First-principles data

Cr₂VTe₄ (space group C2/m), (001) surface, 6.1 Å film by DFT-PBE -> electronic density of states near the Fermi level (within about 0.2 eV) 0.893 states/eV per atom, degree of spin polarisation around EF 46.26 %, maximum site-projected spin moment 2.081 μ_B
ZrWN2 (space group P-6m2), (11-20) surface, 5.5 Å film by DFT-PBEsol -> electronic density of states near the Fermi level (within about 0.2 eV) 0.215 states/eV per atom
NbZrS₂Te₂ (space group P2/m) by r²SCAN+D3(BJ) -> electronic density of states near the Fermi level (within about 0.2 eV) 0.515 states/eV per atom
Ni₂GeSi, (010) thin film, about 12 Å thick (on the ordered crystal's own axes) by DFT (LDA) -> electronic density of states near the Fermi level (within about 0.2 eV) 0.510 states/eV per atom
RhGe, (001) thin film, about 10 Å thick, with Si for the outermost Ge by PBEsol+SOC -> electronic density of states near the Fermi level (within about 0.2 eV) 0.540 states/eV per atom
WMo₆ (space group R3̄) by DFT-PBEsol -> electronic density of states near the Fermi level (within about 0.2 eV) 0.609 states/eV per atom
Hf₂TiSe₆ (space group R3̄), atomically thin sheet, 2 layers by LDA (VWN) (remark: doubtful) -> electronic density of states near the Fermi level (within about 0.2 eV) 0.132 states/eV per atom
SnGe (space group Pmm2), (100) surface, 15.3 Å film, hydrogen-capped by DFT-PBE -> electronic density of states near the Fermi level (within about 0.2 eV) 0.015 states/eV per atom
CoCuAl2 (space group Cmmm), (010) surface, 14.0 Å film by DFT-PBE -> electronic density of states near the Fermi level (within about 0.2 eV) 0.703 states/eV per atom
B2 MgAu, (110) surface, 16.1 Å film by DFT-PBE -> electronic density of states near the Fermi level (within about 0.2 eV) 0.321 states/eV per atom
CdSnP₂ (space group R3m), (112̄0) surface, 6.3 Å film by PBEsol+D3(BJ) (remark: doubtful) -> electronic density of states near the Fermi level (within about 0.2 eV) 0.205 states/eV per atom
CdO (space group Fm-3m) by DFT-PBE (remark: doubtful) -> electronic density of states near the Fermi level (within about 0.2 eV) 0.045 states/eV per atom
WMoC2 (space group P-3m1) by DFT-PBEsol -> electronic density of states near the Fermi level (within about 0.2 eV) 0.336 states/eV per atom, Fermi-surface average of vF 3.857 10⁵ m/s
VTaSe₄ (space group Cmmm) by DFT-PBE -> electronic density of states near the Fermi level (within about 0.2 eV) 0.692 states/eV per atom, degree of spin polarisation around EF 74.02 %, maximum site-projected spin moment 1.593 μ_B
FeB-type YNi, (001) surface, 8.1 Å film by DFT-PBEsol -> electronic density of states near the Fermi level (within about 0.2 eV) 0.728 states/eV per atom
Cd2SSe (space group R-3m), (11-20) surface, 6.0 Å film by DFT (LDA) (remark: doubtful) -> electronic density of states near the Fermi level (within about 0.2 eV) 0.398 states/eV per atom
NaCl-type ScBi, (001) surface, 9.0 Å film by DFT-PBEsol -> electronic density of states near the Fermi level (within about 0.2 eV) 0.218 states/eV per atom
AuSb₂ (space group Pa3̄), (001) surface, 10.2 Å film by DFT-PBE -> electronic density of states near the Fermi level (within about 0.2 eV) 0.391 states/eV per atom
fcc Zr, (001) surface, 8.9 Å film by DFT (LDA) -> electronic density of states near the Fermi level (within about 0.2 eV) 1.904 states/eV per atom
Nb₂WMo₂ (space group Fmm2) by DFT-PBEsol -> electronic density of states near the Fermi level (within about 0.2 eV) 0.561 states/eV per atom
TaNb, (010) thin film, about 14 Å thick ({110} on the underlying cubic axes), with Hf for the outermost Nb by PW91 -> electronic density of states near the Fermi level (within about 0.2 eV) 1.421 states/eV per atom
delafossite PdCoO2 (space group R-3m), (10-10) surface, 4.1 Å film by PW91 -> electronic density of states near the Fermi level (within about 0.2 eV) 0.992 states/eV per atom
WC-type NbN (space group P-6m2), (11-20) surface, 13.2 Å film by DFT (LDA) -> electronic density of states near the Fermi level (within about 0.2 eV) 0.376 states/eV per atom
BeCoNiGe (space group F-43m), (110) surface, 3.9 Å film by DFT-PBEsol -> electronic density of states near the Fermi level (within about 0.2 eV) 0.588 states/eV per atom, maximum site-projected spin moment 0.000 μ_B